Calculated properties

the gas-phase silylation WBr5 + Si2H6 → W(SiH3)Br4 + SiH3Br by r2SCAN-D4//ωB97X-D3(BJ) (remark: not checked against measurements; strong spin-orbit coupling is left out) -> ΔH‡(298 K) relative to separated reactants on the doublet surface 118.2 kJ mol⁻¹
O-site F in amorphous In-Zn mixed oxide ([In]:[Zn] = 2:1), O site, d(In–O) = 2.09, 2.09, 2.12 Å in the defect-free cell by DD-PBE0 (remark: a learned potential made the glass; not checked against measurements; one site in one model) -> reaction energy ΔE for V_O (charge 0) + ½F2 → filled site (charge +1) with E_F at the conduction band minimum (negative if favourable) -4.17 eV, reaction energy ΔE for V_O (charge +2) + ½F2 → filled site (charge +1) with E_F at the conduction band minimum (negative if favourable) -3.60 eV
gas-phase reaction Si(OCH3)3(CH2CH2CH3) + cyclo[NHSiH2NHSiH2] → Si(OCH3)2(CH2CH2CH3)(cyclo[NSiH2NHSiH2]) + CH3OH, second reactant: a molecular model of a silazane ring of two Si; surface modeled: silicon nitride by ωB97X-D3(BJ) -> length of the first reactant's silicon–oxygen bond undergoing reaction 1.64 Å, Mayer's bond order for the reacting silicon-oxygen bond in the first-listed reactant 1.21, atomic charge of Si in the first reactant from Hirshfeld population analysis 0.51 e
symmetric Σ17 (223) [1-10] tilt boundary in body-centered cubic tantalum by PBEsol (remark: not checked against measurements; may depend on the cell's size) -> work of separation into two free surfaces 4.81 J m-2
a-Si2N2O with coverages of 1.7 nm⁻² for NH2, 3.4 nm⁻² for OH and 3.4 nm⁻² for NH, etch step (*NH)2(*O)SiF + H2O(g) → (*NH)(*O)SiF(OH) + *NH2 (H2O breaking the Si-N back bond), on the Si atom starting with Si–F (1.59 Å), Si–O (1.64 Å) and Si–N (1.69, 1.71 Å) bonds, rupture of the 1.71 Å bond, 1.18 nm² per cell by r2SCAN+rVV10 (remark: one patch of a glass that a learned potential made; one site of one small amorphous model; the surface is metastable, as it has a lower form) -> ΔZPE‡ (relative to the adsorbed state) -0.09 eV, zero-point correction to the barrier measured from the separated reactants 0.02 eV, zero-point energy correction to the adsorption energy prior to reaction 0.12 eV
SiOCH model surface of methylated a-SiO2 (2.8 Si-CH3/nm², 1.4 OH/nm²), reaction [C4H12NSi]* + RuCpEt(CO)2 → [C4H12NSi]Ru(C5H5)Et(CO)* + CO (RuCpEt(CO)2 = dicarbonyl(cyclopentadienyl)(ethyl)ruthenium) at a full inhibitor layer of bis(dimethylamino)dimethylsilane (bound by SiMe2(NMe2)2 + H* → SiC4H12N* + C2H7N; 0.7 per nm²), 1.45 nm² supercell by HSE06-D3(BJ)//r2SCAN+rVV10 (remark: not checked against measurements; from a constrained structure, not a true saddle; one patch of a glass that a learned potential made; the slab may have a lower form) -> transition-state energy relative to the separated reactants 1.96 eV, activation barrier from the adsorbed state 2.69 eV
amorphous MoO3 with 4.1 OH per nm² (a model of molybdenum's native oxide), reaction HfCl4 → HfCl3* + Cl*, 1.46 nm² cell, gas at 10 Pa by transition-state theory on ωB97M-V//r2SCAN+rVV10 (remark: r2SCAN+rVV10 missed its lab check on sticking probabilities; an upper limit; from a constrained structure, not a true saddle; one patch of a glass that a learned potential made; with estimated vibrations) -> log10(k/s⁻¹) from the adsorbed state at 250 °C 7.1
otherwise H-terminated Si(001)-2×1, band of the umbrella of SiH3 bonded to Ge (one mode per cell) at the reacting site after the step SiH4(g) → SiH3* + H* (at the two atoms of one dimer (bare Ge and bare Ge)), cell area 2.4 nm² by rev-vdW-DF2 (remark: the product may have lower forms) -> band position (harmonic approximation) 824 1/cm
reaction Ti(N(CH3)2)2(Cp)* → Ti(N(CH3)2)(Cp)* + N(CH3)2* on Si-terminated TiSi(210) (axes b < c < a) by rev-vdW-DF2 -> Ti–N distance in the transition state, breaking bond 3.58 Å, magnitude of the imaginary frequency at the transition state in the rigid-slab approximation 40 1/cm, Bader charge on the adsorbate in the transition state (net) -0.13 e, ZPE difference between transition state and initial state -0.07 eV
adsorbed AlH(CH3)Br on Al/Sc-terminated Al3Sc(111) by detailed balance with unit sticking on RPBE//rev-vdW-DF2 (remark: the same calculation in rev-vdW-DF2 missed its lab check on binding energies; some starts fell apart, so it may be short-lived) -> log10(k_des/s⁻¹) at 200 °C 6.7, log10(k_des/s⁻¹) at 300 °C 8.5, log10(k_des/s⁻¹) at 400 °C 9.7
amorphous Al2O3 with 7.2 F atoms/nm², surface Al atom (bonded to F and 4 O, and to Cl of the adsorbate; 1.8 Å below the adsorbate-free surface's top heavy atom) beside intact adsorbed SiH2Cl2, adsorbed at an areal density of 0.90/nm² by PBEsol ΔSCF on r2SCAN+rVV10 geometries (remark: its lab check passed, but had no case like this; one small patch, and a learned potential made the glass; the surface is metastable, as it has a lower form) -> Al 2p3/2 BE shift from the substrate signal 0.64 eV
an extra Li atom in organosilicate glass (SiCOH) with two methyl groups to three Si, charge +1, mean over cells' lowest sites by r²SCAN (remark: the glass is a bond-switching model) -> net Bader charge of Li 0.91 e, spin moment of the whole cell (N↑ − N↓) 0 Bohr magnetons
Si-substituted GaAs (F-43m, 1.56% Si occupancy on the As site, 3.4×10²⁰ cm⁻³), periodic neutral impurities, r2SCAN lattice of the undoped host, spin-orbit coupling neglected by TASK on r2SCAN geometries (remark: not checked against measurements) -> valence-band shift ΔE_v relative to the undoped crystal, aligned at the host cores 0.070 eV, valence-band-edge spectral weight after doping 95 %, Si share of the VB edge 2.6 %, change in CBM energy due to doping, with the host atom cores as reference 0.043 eV, Bloch spectral weight of the CB edge 97 %, Si character of the CBM 0.2 %
aq. HOCl oxidation of Ge(SiH3)(OH)2-SiH3 (Ge-Si bond, SiGe cluster model), 3 additional explicit water molecules, 1 M etchant, stepwise oxidation by ωB97M-V/SMD//B3LYP-D4 (remark: this method missed its lab check) -> ΔE_elec of the product complex vs. separated reactants -450.1 kJ mol⁻¹
pseudomorphic GaP/Si(001), Ga atom (bonded to 2 Si at 2.36 Å and 2 P at 2.41 Å; at the interface) in a stack by r2SCAN ΔSCF on HSE06 geometries (remark: atoms' shifts narrowly missed their lab check; one small model of the interface) -> gallium 2p binding energy minus its average over the interior of the GaP -0.71 eV
TiO2 in the rutile structure, P21/c film in (101) orientation, strained -0.5% along both in-plane directions by HSE06 on r2SCAN+rVV10 geometries (remark: not checked against measurements) -> calculated energy band gap 3.41 eV
gas-phase dissociative electron attachment e⁻ + Ti(NMe2)2 → Ti(NMe2) + NMe2⁻ by PBE0-D3(BJ)//ωB97X-D3(BJ) (remark: not checked against measurements; a ground state's spin is unsure) -> thermochemical onset at 0 K 3.03 eV
GaN(0001) surface with 75% of the surface Ga sites terminated by OH and 25% by H2O, band of the Ga-O stretch of OH2 bonded to Ga (mixed with the torsion of OH bonded to Ga; 3 modes per cell), cell area 1.0 nm² by rev-vdW-DF2 (remark: not checked against measurements; the slab has an unscreened polarization field) -> out-of-plane IR intensity per cell 13 km/mol
Ti in place of one Ni atom 4.0 Å below the Ni/Si-terminated NiSi(111) surface, axes b < a < c by rev-vdW-DF2 (remark: this method missed its lab check on pure metals) -> energy to replace one nickel atom with titanium, using solid titanium and ferromagnetic solid nickel as reservoirs 1.12 eV
interstitial H in amorphous In-Ga-Zn oxide (In:Ga:Zn = 1:4:1), charge -1, as a hydroxyl whose O is bonded to Ga at 2.08 Å, In at 2.11 Å, In at 2.46 Å, with the next O 2.32 Å from H by r²SCAN (remark: a learned potential made the glass; this method's wavenumbers just missed their lab check) -> O-H stretching vibration wavenumber without anharmonic correction 3677 1/cm, O-H bond length 0.969 Å, H Bader charge 0.56 e
orthorhombic Lu3Ir3Ga8 (space group #71), r2SCAN-optimized geometry with lattice parameters a < b < c by LAK -> average Fermi velocity 4.45 ×10⁵ m/s
cubic BAs, tantalum interstitial by DD-RSH-CAM (remark: a lower state may be missing; spin-orbit coupling matters here, and is left out; less sure for a partly filled d or f shell; a charge may not be stable; this method missed its lab check) -> E(2+/1+) - E_VBM 0.08 eV, E_CBM - E(2+/1+) 1.72 eV
CH3C(C)CHC(CH)CH3* dissociation to CH3C(CH)CHC(C)CH2* + H* at the (10-15) surface of ruthenium by rev-vdW-DF2 (remark: this method missed its lab check) -> activation energy (E_a) relative to the adsorbed reactant state 0.08 eV
gas-phase reaction RuCp2 + Si(OH)4 → Ru(OSi(OH)3)Cp + CpH, second reactant: a molecular model of a silanol, in a model with no Si-H; surface modeled: silica by r2SCAN-D4//ωB97X-D3(BJ) (remark: not checked against measurements; the saddle lies below the separated products) -> activation enthalpy at 298 K relative to the separated reactants on the singlet surface 157.0 kJ mol⁻¹
aqueous half-reaction [CrO3F]⁻ + 2 H2O + 3 H⁺ + 3 e⁻ ⇌ [CrF(OH)3(H2O)2]⁻ by r2SCAN-D4/SMD//B3LYP-D4 with 12 explicit outer waters (remark: the method's mean absolute error on like measurements is 0.30 V) -> standard reduction potential vs. SHE 0.83 V
reaction Rh(acac)(cod)* → Rh(CH3C(O)CHC(CH2)O)(cod)* + H* on Rh(111) precovered with 5.1 H per nm², 1.57 nm² cell, acac: acetylacetonate, cod: 1,5-cyclooctadiene by harmonic transition-state theory on rev-vdW-DF2 (remark: this method missed its lab check on clean surfaces' barriers; any barrier to entering the layer is left out; may be too fast, as any rise to the separated fragments isn't counted) -> log10 γ (reaction probability per gas-phase collision with the surface, no blocking by the layer, 300 °C) 0.0
AuPb2 (space group I4/mcm), r2SCAN structure by LAK + Boltzmann transport with a constant mean free path (remark: not checked against measurements) -> [ρ(B) − ρ(0)]/ρ(0) (orbital, B ⊥ J, mean of three axes, Bλ = 100 T nm) 1.9 %, [ρ(B) − ρ(0)]/ρ(0) (orbital, B ⊥ J, mean of three axes, Bλ = 1000 T nm) 45 %, three-axis-averaged longitudinal orbital magnetoresistance at Bλ = 100 T·nm 1.1 %, three-axis-averaged longitudinal orbital magnetoresistance at Bλ = 1000 T·nm 26 %
cubic Ir (space group #225), random substitution of iridium by silicon, N_defects/N_sites = 2.9/100 by r2SCAN on PBEsol geometries -> g(E_F), electronic density of states per atom at the Fermi level 0.84 states/(eV atom)
bare Cu(111) surface relative to amorphous HfO2 with 6.7 OH nm⁻², initial uptake of HfI4 after the inhibitor pyridine (100 Pa; a layer with a one-molecule gap in each cell wherever it stays), 10 Pa precursor partial pressure by transition-state theory on rev-vdW-DF2//r2SCAN+rVV10 (no better than guessing on published processes) (remark: this method missed its lab check on sticking probabilities; first steps on ideal surfaces, not a film's selectivity; one patch of a glass that a learned potential made; this approach missed its lab check on selectivity; uptake on Cu(111) may be too low; uptake on HfO2 may be too high) -> log10 of the uptake selectivity for Cu(111) over HfO2 (ratio of rates) at 150 °C 0.0, log10 of the uptake selectivity for Cu(111) over HfO2 (ratio of rates) at 250 °C 0.0, log10 of the uptake selectivity for Cu(111) over HfO2 (ratio of rates) at 350 °C -0.9
hydrogen in-diffusion at Cu(111), hydrogen at 2.0 atoms per nm², moving from its lowest energy minimum at depths up to 2.15 Å to its lowest at depths of 2.15 to 4.3 Å by r2SCAN+rVV10 on rescaled rev-vdW-DF2 geometries -> overall energy barrier without zero-point correction 0.40 eV
clean NiAl(110) surface, surface Al atom (bonded to 6 Ni and 2 Al, and to F of the adsorbate; 0.2 Å above the adsorbate-free surface's top heavy atom; one of 2 alike) beside intact adsorbed SiF4, adsorbed at an areal density of 1.08/nm² by RPBE ΔSCF on r2SCAN+rVV10 geometries (remark: its lab check passed, but had no case like this; partly dissociated, with a bond stretched by over 18%) -> Al 2p3/2 BE shift from the substrate signal 0.59 eV
2H-AlN, nitrogen-site oxygen, charge 0, spin 1/2, about Cs symmetry, nucleus: Al with 4 N at 1.87 to 1.91 Å, 3.11 Å from the atom with the most spin, mean of 2 alike by PBEsol on HSE06 geometries (remark: this charge is never the stable one) -> quadrupole coupling constant C_Q(²⁷Al) 1.83 MHz, N↑ − N↓ in the atom's Voronoi cell 0.011 electrons